First-principles data

crystal & symmetry & case & functional & remark & result \\
\hline
Ag2NiO2 & R-3m & N substituting for O, 7.14% N & mBEEF & - & density of states within about 0.4 eV of the Fermi energy 0.319 states/eV per atom; highest spin moment of any atom 0.928 μ_B \\
orthorhombic AuNi₃Zr₈ & C222 & Cu-on-Ni substitution (Cu(Ni)) (site 1 of 3), 1-in-9 replacement & hybrid DFT (HSE06) & - & density of states within about 0.4 eV of the Fermi energy 0.838 states/eV per atom \\
orthorhombic Mg₃S₂Se & Immm & - & DFT (PBEsol) & - & volume 18.3 Å3/atom \\
perovskite GaLuO₃ & Pnma & (100) face, film 11.0 angstroms in thickness & hybrid DFT (HSE06) & - & average nearest-neighbor distance 1.984 angstrom; distance between the top and bottom atomic planes of the slab 9.970 angstrom; minimum interatomic distance 1.877 angstrom \\
rhombohedral Sc₇Se₁₃TeY₇ & R3 & - & optB88-vdW & - & density of states within about 0.4 eV of the Fermi energy 0.581 states/eV per atom \\
monoclinic Ag₂Cr₂MnS₆ & C2/m & (010) face, film 15.4 angstroms in thickness & DFT (r2SCAN) & - & IP 5.46 eV \\
HfPt2NiSi4 & Pm & - & vdW-DF2 & - & density of states within about 0.4 eV of the Fermi energy 0.358 states/eV per atom \\
In2Ga2N3As & Cm & (010) surface, 5.1 Å film & DFT (PBEsol) & - & calculated minimum direct energy gap 0.589 eV \\
trigonal InSiTe₃ & P3̄1m & Rh-on-Si substitution (Rh(Si)), 1-in-6 replacement & hybrid DFT (HSE06) & - & calculated E_gap (HOMO-LUMO) 0.000 eV \\
rhombohedral ordered Ta₀.₇₅Nb₀.₂₅C & R3̄m & - & DFT (PBEsol) & - & C33 573.4 GPa; C44 271.7 GPa; Hill-averaged Poisson ratio 0.229 \\
cubic Hg₃PbTe₄ & P4̄3m & In-on-Pb substitution (In(Pb)), 1-in-4 replacement & hybrid DFT (HSE06) & doubtful: it includes the strain energy of another functional's geometry & substitution energy -0.44 eV \\
tetragonal Mo₈Ta & I4/mmm & Pb-on-Mo substitution (Pb(Mo)) (next to 6 Mo and 2 Ta), 1-in-24 replacement & SevenNet-0 (machine-learned potential) & - & substitution energy 2.14 eV \\